Rh2Co3Ni [C2/m], +1% uniaxial strain along [001]; HSE06; theoretical bandgap energy: 0.00 eV
trigonal MgCdZnS3 [P3m1, no. 156], under biaxial strain of -1.2% in the (0001) plane; rVV10; theoretical bandgap energy: 1.55 eV
CaGe3S4 [Pm], -2.4% biaxial strain in the (010) plane; GW (G₀W₀@r2SCAN); theoretical bandgap energy: 0.90 eV
monoclinic Mg2CdHgTe4 [Pm, no. 6]; HSE06; theoretical bandgap energy: 1.49 eV
tetragonal NbTiZnIn [P4mm, no. 99]; r2SCAN-L; theoretical bandgap energy: 0.00 eV
rhombohedral ScZn3InO6 [R3m, no. 160], at the lattice parameters of ScZn3GaO6; DSH; theoretical bandgap energy: 3.31 eV
cubic CsRbNaAlH6 [F-43m, no. 216]; LDA; theoretical bandgap energy: 2.04 eV
monoclinic InGa2AlSb2As2 [Cm, no. 8], uniaxially strained by -1% along [001]; mBEEF; theoretical bandgap energy: 0.47 eV
tetragonal YScZnAg [P4mm, no. 99]; HISS+SOC; theoretical bandgap energy: 0.00 eV
RbK4CuO2S [P4/mmm]; r2SCAN+D3(BJ); theoretical bandgap energy: 1.54 eV
MgBiO3 [R-3], +1% biaxial strain in the (10-10) plane; r2SCAN; theoretical bandgap energy: 1.08 eV
monoclinic magnesium titanate [C2/m, no. 12], at the lattice parameters of MgSiO3; GW (G₀W₀@r2SCAN); theoretical bandgap energy: 6.32 eV; vs expt.: unstrained MgTiO3 (R-3): band gap 3.7 eV (298 K)
triclinic Ag2GaBSSe3 [P1, no. 1]; HSE06; theoretical bandgap energy: 2.17 eV
rhombohedral ordered AlAs0.2Sb0.8 [R3m, no. 160], under +2.25% shear between [0001] and [11-20]; r2SCAN; theoretical bandgap energy: 0.80 eV
tetragonal AgScSiSe4 [I-4, no. 82]; RS-DDH; theoretical bandgap energy: 2.51 eV
orthorhombic BaMg2O3 [Immm, no. 71], under 4 GPa pressure; GW (G₀W₀@r2SCAN); theoretical bandgap energy: 5.11 eV
orthorhombic ordered Sn0.125Ge0.25Si0.625 [Pmm2, no. 25], under biaxial strain of -2.4% in the (100) plane; HSE06; theoretical bandgap energy: 0.43 eV
monoclinic PbZn3Se2Te2 [Cm, no. 8]; HISS; theoretical bandgap energy: 1.84 eV
tetragonal Rh4Pt [I4/m, no. 87]; PBEsol; theoretical bandgap energy: 0.00 eV
Co3Al2Ge2 [Immm], -0.5% biaxial strain in the (100) plane; HSE06; theoretical bandgap energy: 0.00 eV
rhombohedral Cd3Zn4O7 [R3m, no. 160]; GW (G₀W₀@r2SCAN); theoretical bandgap energy: 0.71 eV
orthorhombic Cd3Zn2Se2Te3 [Imm2, no. 44]; LDA; theoretical bandgap energy: 0.55 eV
NiAs-type MgTe [P63/mmc], +1.5% biaxial strain in the (11-20) plane; TASK; theoretical bandgap energy: 2.76 eV; vs expt.: unstrained MgTe (phase not stated): band gap 3.5 eV (approximate)
hexagonal HfNbCSn [P-6m2, no. 187]; HSE06; theoretical bandgap energy: 0.00 eV
rhombohedral FeCo3 [R-3m, no. 166]; HISS; theoretical bandgap energy: 0.00 eV
FrKI2 [R-3m]; PBEsol; theoretical bandgap energy: 3.57 eV
2H-WSe2 [P63/mmc], +2.25% biaxial strain in the (0001) plane; mBEEF; theoretical bandgap energy: 0.96 eV; vs expt.: unstrained WSe2 (layer-type, P63/mmc): band gap 1.2 eV
hexagonal-diamond germanium [P63/mmc, no. 194]; PBEsol+D3(BJ)+SOC; theoretical bandgap energy: 0.00 eV
tetragonal LiCo2GaO4 [I-42m, no. 121]; PBEsol+U; theoretical bandgap energy: 1.57 eV
monoclinic ZrTa3Si3GeTe4 [Cm, no. 8]; HSE12s; theoretical bandgap energy: 0.00 eV
trigonal ZnGeSe2 [P3m1, no. 156]; HSE06; theoretical bandgap energy: 1.67 eV
triclinic In2AlGaB2N6 [P1, no. 1]; HSE06; theoretical bandgap energy: 2.74 eV